* La3Au3Sb4 (space group I-43d): DFT (r2SCAN) density ρ 9.32 g/cm3, formation energy ΔEcp relative to the most competing phases -69 meV/atom, E_coh 4.31 eV atom⁻¹
* tetragonal Sr2Nb5O9 (space group P4/mmm, tetragonal): BEEF-vdW density ρ 6.11 g/cm3, formation energy ΔEcp relative to the most competing phases 11 meV/atom, density of states at the Fermi level 0.17 per eV per atom